[PET-OMat-S (machine-learned potential)] trigonal Pb₂Si₄CGe₅ [P3m1, trigonal]: bulk modulus K = 53 GPa
[PET-MAD-S 1.6 (machine-learned potential)] orthorhombic WSbO₅ [Pnma, orthorhombic]: volume per atom = 17 Å³ per atom